DFT results

## BaPb2Te3 (P-3m1), lattice parameters set to BaSn2Te3 values
revTPSS results
calculated smallest direct gap: 1.306 eV

## kesterite Cu2ZnSnS4, under uniaxial strain of +3% in the [001] direction, other dimensions fixed
mTASK results
calculated smallest direct gap: 1.027 eV